DFT results

| Crystal | Symmetry | System | Functional | Remark | Result |
|---|---|---|---|---|---|
| orthorhombic DyFe₂SiC | #63 | - | r2SCAN | 4f moments left out | total magnetic moment per atom 0.00 μ_B/atom |
| Ba$_2$CdTe$_3$ | Pnma | potassium dopant on a barium site | r²SCAN+rVV10, against HSE06's band edges | - | depth of the defect's deepest level from the nearer band edge 0.21 eV; acceptor ionization energy 0.21 eV; classical carrier capture barrier ΔE$_b$ 1.62 eV; acceptor-related emission peak energy 1.57 eV |